DFT results

1. Zr2CoS4 (space group Cm, No. 8), (010) facet, 5.4 Å film: DFT (r2SCAN) (remark: doubtful) surface energy per unit area 0.94 J m⁻²
2. Zr2AuZn (space group P4/mmm), (110) surface, 4.4 Å film: hybrid DFT (HSE06) (remark: doubtful: it includes the strain energy of another functional's geometry) surface energy per unit area 1.62 J m⁻²
3. Mg3Pd2Ag3 (space group P-62m), (10-10) surface, 12.6 Å film: mBEEF (remark: doubtful: it includes the strain energy of another functional's geometry) surface energy per unit area 1.18 J m⁻²
4. KPbF2Br (space group Cmcm, No. 63), (110) facet, 10.8 Å film: DFT-PBEsol surface energy per unit area 0.25 J m⁻²
5. Mg4NiAu2 (space group R-3m, No. 166), (10-10) facet, 6.4 Å film: PET-OMat-S (machine-learned potential) surface energy per unit area 1.01 J m⁻²
6. 3R-ScAgO2, (11-20) facet, 9.6 Å film: hybrid DFT (HSE06) surface energy per unit area 1.03 J m⁻²
7. Cs5HBr4 (space group I4/mmm, No. 139), (001) facet, 17.6 Å film: HISS+SOC (remark: doubtful: it includes the strain energy of another functional's geometry) surface energy per unit area 0.08 J m⁻²
8. Sc3SbSe2 (space group C2/c, No. 15), (010) facet, 17.6 Å film: vdW-DF3-opt1 (remark: doubtful: it includes the strain energy of another functional's geometry) surface energy per unit area 1.04 J m⁻²
9. LaCoN3 (space group P-1, No. 2), (100) facet, 16.2 Å film: LDA+U (remark: doubtful: it includes the strain energy of another functional's geometry) surface energy per unit area 0.77 J m⁻²
10. Y5RuCu4 (space group P4/mmm), (101) surface, 10.0 Å film: DFT (r2SCAN) surface energy per unit area 1.52 J m⁻²
11. LiBaP (space group P-6m2, No. 187), (11-20) facet, 17.5 Å film: MACE-MPA-0 (machine-learned potential) surface energy per unit area 0.67 J m⁻²
12. Y3PdZn3Si2 (space group P-62m, No. 189), (10-10) facet, 11.7 Å film: hybrid DFT (HSE06) (remark: doubtful: it includes the strain energy of another functional's geometry) surface energy per unit area 1.50 J m⁻²
13. La3In2Ga (space group P-3m1, No. 164), (10-10) facet, 9.4 Å film: DFT-PBEsol surface energy per unit area 0.96 J m⁻²
14. LiP (space group P21/c, No. 14), (010) facet, 4.9 Å film: PET-MAD-S 1.6 (machine-learned potential) surface energy per unit area 0.62 J m⁻²
15. Ti2WCo3Ge3 (space group Amm2, No. 38), (010) facet, 20.9 Å film: MACE-MPA-0 (machine-learned potential) surface energy per unit area 2.26 J m⁻²
16. ScNi4As2 (space group P42/mnm, No. 136), (001) facet, 7.4 Å film: DFT-PBEsol surface energy per unit area 1.85 J m⁻²
17. Au6Cu7 (space group R-3m, No. 166), (10-11) facet, 12.6 Å film: DFT-PBEsol surface energy per unit area 1.32 J m⁻²
18. Y2CuGa (space group Fm-3m, No. 225), (110) facet, 12.3 Å film: optB88-vdW (remark: doubtful: it includes the strain energy of another functional's geometry) surface energy per unit area 1.21 J m⁻²
19. Mg3Ir2RhIn3 (space group P-62m, No. 189), (10-10) facet, 13.2 Å film: SCAN+rVV10 (remark: doubtful: it includes the strain energy of another functional's geometry) surface energy per unit area 1.59 J m⁻²
20. HfAu5 (space group Cmmm, No. 65), (010) facet, 18.1 Å film: vdW-DF-C09 (remark: doubtful: it includes the strain energy of another functional's geometry) surface energy per unit area 1.57 J m⁻²
21. PtCu2Al (space group I-4m2, No. 119), (100) facet, 7.5 Å film: r²SCAN+SOC (remark: doubtful: it includes the strain energy of another functional's geometry) surface energy per unit area 1.82 J m⁻²
22. ordered Ba0.5Sr0.5Au2 (space group P6/mmm, No. 191), (11-20) facet, 7.1 Å film: PET-OMat-S (machine-learned potential) surface energy per unit area 0.60 J m⁻²
23. Li4SrBi2 (space group R-3m, No. 166), (11-20) facet, 9.5 Å film: PET-MAD-S 1.6 (machine-learned potential) surface energy per unit area 0.64 J m⁻²
24. TbPo (space group Fm-3m, No. 225), (110) facet, 9.0 Å film: DFT-PBEsol surface energy per unit area 0.69 J m⁻²